Computed values

crystal, space group, system, functional, result
stannite Cu2CdGeSe4, I-42m, "Cl substituting for Se, 1 in 16", HSE06 hybrid DFT, calculated HOMO-LUMO energy gap ΔE_HL 0.503 eV; total spin moment per cell 1 Bohr magnetons; largest atomic spin magnetic moment 0.205 Bohr magnetons
FeSrN2 (110), "P2_1/c, monoclinic", 8.8 Å thick, DFT (PBEsol), density of states within about 0.2 eV of the Fermi energy 0.628 states/eV per atom
Ga2Sc2La, "I4/mmm, tetragonal", "Zr incorporated on the Sc sublattice, 1 out of 10", DFT (PBEsol), energy of substitution 0.23 eV
PdCs2Te2 (010), "Immm, orthorhombic", 12.3 Å thick, r2SCAN meta-GGA, valence band maximum below the vacuum level 3.96 eV
BaMn3As3, P63/m, "(0001) surface, 10.2 Å film", PET-OMat-S (machine-learned potential), specific surface energy 0.78 J/m^2
Mn2Pt10AsP, I4/mmm, -, DFT-LDA, v_t (polycrystal) 2.219 km/s; θ_D from the mean sound velocity 302.3 K
In8N3As5, "I-4m2, tetragonal", "Sb incorporated on the As sublattice (site 2 of 2), 1 out of 10", HSE06 hybrid DFT, density of states within about 0.4 eV of the Fermi energy 0.154 states/eV per atom
Ag2PdY3 (110), "P4/mmm, tetragonal", 7.5 Å thick, r2SCAN+SOC, work function φ 3.26 eV
VTiN (11-20), "P3m1, trigonal", 5.8 Å thick, EV93, magnetic moment 0.21 μB/atom
MoW4Ta3 (110), "P4/mmm, tetragonal", 9.0 Å thick, r2SCAN meta-GGA, specific surface energy 3.18 J/m^2
Ti2B3, "Cmcm, orthorhombic", "neutral B self-interstitial, supercell size: 50 atoms", HSE06 hybrid DFT, density of states within about 0.4 eV of the Fermi energy 0.212 states/eV per atom
SnNi8As2 (001), "P-1, triclinic", 6.0 Å thick, MACE-MPA-0 (machine-learned potential), specific surface energy 1.51 J/m^2
LiCsTeCl6, "P312, trigonal", -, DFT (PBEsol), static dielectric constant ε_0 8.4
Ta3WC3, R3m, "(11-20) surface, 7.7 Å film", HISS, calculated band gap E_g 0.00 eV
Nb5W2Mo5, C2/m, "Ta substituting for Nb (next to 6 Mo, 6 Nb and 2 W), 1 in 15", HSE06 hybrid DFT, energy of substitution -0.10 eV
Pd5Se2 (001), "C2/c, monoclinic", 13.6 Å thick, DFT (PBEsol), work function φ 4.96 eV